Calculated properties

When Li on Ga's site in β-Ga2O3 (C2/m) (charge -2, at a 6-fold site of Ga, Cs symmetry) is calculated with HSE06 at r2SCAN's lattice, the mean Li–O distance (defect Li to 3 O neighbours) is 2.006 angstrom.